First-principles data

## Al1 Cu1 F8 K4 (space group C2/m, monoclinic), O_F (site 5 of 5), 12.5% O
GGA-PBEsol results
lattice constant a: 13.44 Å
lattice constant b: 3.785 Å
mean distance from the doped site to its 2 nearest neighbours: 1.892 Å
change in volume per atom: -6.407 %

## beta-molybdenum ditelluride, Bi_Te (site 2 of 4), 6.25% Bi
r2SCAN+D3(BJ) results
lattice constant a: 6.347 Å
lattice constant b: 3.498 Å
lattice constant c: 13.73 Å
mean distance from the doped site to its 3 nearest neighbours: 2.831 Å
change in volume per atom: -1.126 %